Simulation summary

1. amorphous InGaZnO4 capped with amorphous HfO2, interstitial H (charge +1; 1.0 Å into the amorphous InGaZnO4 from the interface; nearest its centre are H at 0.0 Å, O at 1.0 Å and O at 2.0 Å) in a stack: PBEsol on HSE06 geometries (remark: atoms' shifts narrowly missed their lab check; one small model of the interface) initial-state O 1s binding-energy shift caused by the defect (one atom 3.3 Å from the defect's centre) 0.13 eV, initial-state O 1s binding-energy shift caused by the defect (one atom 3.5 Å from the defect's centre) 0.27 eV, initial-state Zn 2p binding-energy shift caused by the defect (one atom 3.5 Å from the defect's centre) 0.03 eV
2. monoclinic HfO2(001)/amorphous SiO2 stack, O vacancy (charge -1; spin moment 1 μB; 0.8 Å into the monoclinic HfO2 from the interface; nearest its centre are Hf at 1.7 Å, Hf at 1.8 Å and O at 2.5 Å) in a stack: PBEsol on HSE06 geometries (remark: atoms' shifts narrowly missed their lab check; one small model of the interface) initial-state O 1s binding-energy shift caused by the defect (mean over 3 atoms 3.7 Å from the defect's centre) -0.28 eV, initial-state Si 2p binding-energy shift caused by the defect (one atom 3.7 Å from the defect's centre) -0.28 eV
3. amorphous In3GaZn2O8 capped with amorphous HfO2, O vacancy with added 2 H (charge +2; 1.3 Å into the amorphous In3GaZn2O8 from the interface; nearest its centre are In at 0.5 Å, O at 1.8 Å and O at 1.9 Å) in a stack: PBEsol on HSE06 geometries (remark: atoms' shifts narrowly missed their lab check; one small model of the interface) initial-state O 1s binding-energy shift caused by the defect (one atom 3.4 Å from the defect's centre) 0.44 eV, initial-state O 1s binding-energy shift caused by the defect (one atom 3.5 Å from the defect's centre) 0.36 eV, initial-state O 1s binding-energy shift caused by the defect (one atom 3.7 Å from the defect's centre) 1.12 eV, initial-state In 3d binding-energy shift caused by the defect (one atom 3.8 Å from the defect's centre) 0.51 eV, initial-state Ga 2p binding-energy shift caused by the defect (one atom 3.8 Å from the defect's centre) 0.70 eV, initial-state O 1s binding-energy shift caused by the defect (one atom 3.9 Å from the defect's centre, the lower in value of 2 sorts there) 0.27 eV
4. Al2O3 on GaAs(001) (Ga-term.), Ga dangling bond (backed by two As and one O) with Mg in place of the Ga (charge +2; 0.2 Å into the amorphous Al2O3 from the interface; nearest its centre are Mg at 0.0 Å, O at 1.9 Å and O at 2.0 Å) in a stack: PBEsol on HSE06 geometries (remark: atoms' shifts narrowly missed their lab check; one small model of the interface; includes a wider rearrangement of the stack; atoms move off their sites; the defect has rebonded away from its first site) initial-state O 1s binding-energy shift caused by the defect (one atom 1.9 Å from the defect's centre) 0.70 eV, initial-state O 1s binding-energy shift caused by the defect (one atom 2.0 Å from the defect's centre, the lower in value of 2 sorts there) -0.06 eV, initial-state O 1s binding-energy shift caused by the defect (one atom 2.0 Å from the defect's centre, the higher in value of 2 sorts there) 0.62 eV, initial-state As 3d binding-energy shift caused by the defect (one atom 2.5 Å from the defect's centre) 0.85 eV, initial-state Al 2p binding-energy shift caused by the defect (one atom 2.7 Å from the defect's centre) 0.24 eV, initial-state O 1s binding-energy shift caused by the defect (one atom 3.0 Å from the defect's centre) 2.07 eV
5. SiO2 on unstrained Si0.75Ge0.25(001), Ge dangling bond (backed by two Si and one Ge) (charge 0; spin moment 1 μB; 1.4 Å into the Si0.75Ge0.25 from the interface; nearest its centre are Ge at 0.0 Å, Si at 2.4 Å and Si at 2.4 Å) in a stack: PBEsol on HSE06 geometries (remark: atoms' shifts narrowly missed their lab check; one small model of the interface; the alloy is an ordered stand-in) initial-state O 1s binding-energy shift caused by the defect (one atom 3.4 Å from the defect's centre) 0.00 eV, initial-state Si 2p binding-energy shift caused by the defect (one atom 3.4 Å from the defect's centre) 0.05 eV, initial-state Si 2p binding-energy shift caused by the defect (one atom 3.5 Å from the defect's centre) 0.07 eV, initial-state O 1s binding-energy shift caused by the defect (one atom 3.6 Å from the defect's centre) -0.01 eV, initial-state Si 2p binding-energy shift caused by the defect (one atom 3.7 Å from the defect's centre) 0.00 eV, initial-state Si 2p binding-energy shift caused by the defect (one atom 3.8 Å from the defect's centre) 0.01 eV
6. amorphous InGaZnO4 capped with amorphous SiO2, O vacancy (charge +2; 2.2 Å into the amorphous InGaZnO4 from the interface; nearest its centre are Zn at 2.0 Å, Ga at 2.0 Å and O at 2.1 Å) in a stack: PBEsol on HSE06 geometries (remark: atoms' shifts narrowly missed their lab check; one small model of the interface; includes a wider rearrangement of the stack; an unsure alignment; the defect has rebonded away from its first site) initial-state O 1s binding-energy shift caused by the defect (one atom 2.7 Å from the defect's centre) 0.09 eV, initial-state O 1s binding-energy shift caused by the defect (one atom 2.8 Å from the defect's centre) -0.34 eV, initial-state O 1s binding-energy shift caused by the defect (one atom 3.1 Å from the defect's centre) -0.78 eV, initial-state O 1s binding-energy shift caused by the defect (one atom 3.3 Å from the defect's centre) -0.08 eV, initial-state In 3d binding-energy shift caused by the defect (one atom 3.3 Å from the defect's centre, the lower in value of 2 sorts there) 0.36 eV, initial-state In 3d binding-energy shift caused by the defect (one atom 3.3 Å from the defect's centre, the higher in value of 2 sorts there) 0.52 eV
7. SiO2 on the polar faces of 4H-SiC (model 2), C dangling bond (backed by three Si, a C adatom over a second-layer C) with added H (charge +2; 0.5 Å into the amorphous SiO2 from the interface at the Si face (0001) of 4H-SiC; nearest its centre are C at 0.5 Å, H at 0.5 Å and C at 2.0 Å) in a stack: PBEsol on HSE06 geometries (remark: atoms' shifts narrowly missed their lab check; one small model of the interface; the defect has rebonded away from its first site) initial-state O 1s binding-energy shift caused by the defect (one atom 3.4 Å from the defect's centre) 0.55 eV, initial-state O 1s binding-energy shift caused by the defect (one atom 3.5 Å from the defect's centre, the lower in value of 2 sorts there) 0.44 eV, initial-state O 1s binding-energy shift caused by the defect (one atom 3.5 Å from the defect's centre, the higher in value of 2 sorts there) 0.69 eV, initial-state C 1s binding-energy shift caused by the defect (one atom 3.5 Å from the defect's centre) 1.06 eV, initial-state C 1s binding-energy shift caused by the defect (mean over 2 atoms 3.6 Å from the defect's centre, the lower in value of 2 sorts there) 0.78 eV, initial-state C 1s binding-energy shift caused by the defect (one atom 3.6 Å from the defect's centre, the higher in value of 2 sorts there) 1.05 eV
8. amorphous Al2O3 on (-201) β-Ga2O3, O vacancy (charge 0; 1.0 Å into the amorphous Al2O3 from the interface; nearest its centre are Al at 1.4 Å, Al at 1.7 Å and Al at 1.9 Å) in a stack: PBEsol on HSE06 geometries (remark: atoms' shifts narrowly missed their lab check; one small model of the interface; the glass has partly ordered) initial-state O 1s binding-energy shift caused by the defect (one atom 2.6 Å from the defect's centre, the higher in value of 2 sorts there) 0.31 eV, initial-state O 1s binding-energy shift caused by the defect (one atom 2.7 Å from the defect's centre) 0.25 eV, initial-state O 1s binding-energy shift caused by the defect (mean over 2 atoms 2.8 Å from the defect's centre) 0.05 eV, initial-state O 1s binding-energy shift caused by the defect (one atom 2.9 Å from the defect's centre) 0.05 eV, initial-state Al 2p binding-energy shift caused by the defect (one atom 3.0 Å from the defect's centre) 0.06 eV, initial-state O 1s binding-energy shift caused by the defect (one atom 3.1 Å from the defect's centre) 0.04 eV
9. orthorhombic Hf0.5Zr0.5O2(100)/amorphous SiO2 stack, O vacancy (charge 0; 5.9 Å into the orthorhombic Hf0.5Zr0.5O2 from the interface; nearest its centre are Zr at 2.0 Å, Zr at 2.1 Å and Hf at 2.1 Å) in a stack: PBEsol on HSE06 geometries (remark: atoms' shifts narrowly missed their lab check; one small model of the interface; the alloy is an ordered stand-in) initial-state O 1s binding-energy shift caused by the defect (mean over 2 atoms 2.8 Å from the defect's centre) 0.04 eV, initial-state O 1s binding-energy shift caused by the defect (mean over 2 atoms 2.9 Å from the defect's centre) 0.09 eV, initial-state O 1s binding-energy shift caused by the defect (mean over 2 atoms 3.0 Å from the defect's centre) 0.02 eV, initial-state O 1s binding-energy shift caused by the defect (one atom 3.1 Å from the defect's centre) 0.00 eV, initial-state Hf 4f binding-energy shift caused by the defect (one atom 3.3 Å from the defect's centre) -0.02 eV, initial-state O 1s binding-energy shift caused by the defect (one atom 3.4 Å from the defect's centre) 0.02 eV
10. a-HfO2 on monolayer WS2, O vacancy (charge 0; 5.2 Å into the amorphous HfO2 from the interface; nearest its centre are Hf at 2.0 Å, Hf at 2.1 Å and Hf at 2.2 Å) in a stack: PBEsol on HSE06+D3(BJ) geometries (remark: atoms' shifts narrowly missed their lab check; one small model of the interface) initial-state O 1s binding-energy shift caused by the defect (one atom 3.4 Å from the defect's centre) 0.00 eV, initial-state O 1s binding-energy shift caused by the defect (one atom 3.6 Å from the defect's centre) -0.04 eV, initial-state O 1s binding-energy shift caused by the defect (one atom 3.7 Å from the defect's centre) -0.04 eV, initial-state Hf 4f binding-energy shift caused by the defect (one atom 3.7 Å from the defect's centre) 0.02 eV
11. HfO2 layer on the (001) surface of silicon, O vacancy with added 2 H (charge 0; at the interface; nearest its centre are Si at 1.2 Å, H at 1.5 Å and O at 1.5 Å) in a stack: PBEsol on HSE06 geometries (remark: atoms' shifts narrowly missed their lab check; one small model of the interface) initial-state O 1s binding-energy shift caused by the defect (one atom 4.6 Å from the defect's centre, the lower in value of 2 sorts there) -0.08 eV, initial-state O 1s binding-energy shift caused by the defect (one atom 4.6 Å from the defect's centre, the higher in value of 2 sorts there) 0.03 eV, initial-state Si 2p binding-energy shift caused by the defect (one atom 5.2 Å from the defect's centre) 0.01 eV, initial-state Si 2p binding-energy shift caused by the defect (one atom 5.4 Å from the defect's centre) 0.01 eV, initial-state Si 2p binding-energy shift caused by the defect (one atom 5.5 Å from the defect's centre) 0.01 eV
12. Al2O3 on GaN(0001), O vacancy with added H (charge +1; 0.7 Å into the amorphous Al2O3 from the interface at the Ga face (0001) of GaN; nearest its centre are H at 0.0 Å, Ga at 1.6 Å and Al at 2.3 Å) in a stack: PBEsol on HSE06 geometries (remark: atoms' shifts narrowly missed their lab check; one small model of the interface; the glass has partly ordered) initial-state O 1s binding-energy shift caused by the defect (mean over 2 atoms 2.9 Å from the defect's centre, the lower in value of 2 sorts there) 0.42 eV, initial-state O 1s binding-energy shift caused by the defect (one atom 2.9 Å from the defect's centre, the higher in value of 2 sorts there) 0.47 eV, initial-state N 1s binding-energy shift caused by the defect (one atom 2.9 Å from the defect's centre) 0.30 eV, initial-state O 1s binding-energy shift caused by the defect (one atom 3.0 Å from the defect's centre) 0.57 eV, initial-state N 1s binding-energy shift caused by the defect (one atom 3.0 Å from the defect's centre) 0.24 eV, initial-state Al 2p binding-energy shift caused by the defect (one atom 3.3 Å from the defect's centre) 0.30 eV
13. a-Al2O3 on monolayer MoS2, S on O's site (charge +2; 0.6 Å into the amorphous Al2O3 from the interface; nearest its centre are S at 0.0 Å, S at 2.0 Å and Al at 2.4 Å) in a stack: PBEsol on HSE06+D3(BJ) geometries (remark: atoms' shifts narrowly missed their lab check; one small model of the interface; includes a wider rearrangement of the stack; atoms move off their sites) initial-state O 1s binding-energy shift caused by the defect (one atom 3.6 Å from the defect's centre) 0.87 eV, initial-state S 2p binding-energy shift caused by the defect (one atom 3.7 Å from the defect's centre) 0.50 eV, initial-state O 1s binding-energy shift caused by the defect (one atom 3.7 Å from the defect's centre) 1.17 eV
14. Al2O3 layer on the (0001) surface of Al0.25Ga0.75N, interstitial H (charge +1; 4.9 Å into the amorphous Al2O3 from the interface at the N face (000-1) of Al0.25Ga0.75N; nearest its centre are H at 0.0 Å, O at 1.0 Å and O at 1.6 Å) in a stack: PBEsol on HSE06 geometries (remark: atoms' shifts narrowly missed their lab check; one small model of the interface; the glass has partly ordered) initial-state O 1s binding-energy shift caused by the defect (one atom 1.0 Å from the defect's centre) 2.31 eV, initial-state O 1s binding-energy shift caused by the defect (one atom 1.6 Å from the defect's centre) 0.96 eV, initial-state Al 2p binding-energy shift caused by the defect (one atom 2.2 Å from the defect's centre) 1.11 eV, initial-state Al 2p binding-energy shift caused by the defect (one atom 2.4 Å from the defect's centre) 0.38 eV, initial-state Al 2p binding-energy shift caused by the defect (one atom 2.5 Å from the defect's centre) 0.72 eV, initial-state Al 2p binding-energy shift caused by the defect (one atom 2.6 Å from the defect's centre) 0.55 eV
15. m-phase HfO2(010) film between TiN(001) contacts with 7.5 added oxygen atoms per square nanometer, C on O's site (1.0 Å outside the electrode's outer plane; nearest its centre are C at 0.0 Å, O at 1.4 Å and N at 1.4 Å) in a stack: PBEsol on r2SCAN geometries (remark: atoms' shifts narrowly missed their lab check; one small model of the interface; includes a wider rearrangement of the stack; atoms move off their sites) initial-state O 1s binding-energy shift caused by the defect (one atom 3.2 Å from the defect's centre) 0.20 eV, initial-state O 1s binding-energy shift caused by the defect (one atom 3.3 Å from the defect's centre) 0.10 eV, initial-state Ti 2p binding-energy shift caused by the defect (one atom 3.4 Å from the defect's centre) 0.06 eV, initial-state N 1s binding-energy shift caused by the defect (one atom 3.4 Å from the defect's centre) 0.26 eV
16. orthorhombic-phase Hf0.5Zr0.5O2 with TiN(111) top and bottom electrodes and 5.6 O atoms added per nm², Mg on Hf's site (3.0 Å into the orthorhombic Hf0.5Zr0.5O2 from the electrode's outer plane that the polarization points towards; nearest its centre are Mg at 0.0 Å, O at 2.0 Å and O at 2.1 Å) in a stack: PBEsol on r2SCAN geometries (remark: atoms' shifts narrowly missed their lab check; one small model of the interface; the oxide has a head-to-head domain wall) initial-state O 1s binding-energy shift caused by the defect (mean over 2 atoms 3.6 Å from the defect's centre) -0.11 eV, initial-state Ti 2p binding-energy shift caused by the defect (one atom 3.7 Å from the defect's centre) 0.09 eV